DFT results

Y6PSe2S3 (C2/m) | r²SCAN | CIELAB lightness: 74 | CIELAB a* (+ red, − green): 10 | color parameter b*: 60 | chroma in the CIE L*a*b* colour space: 61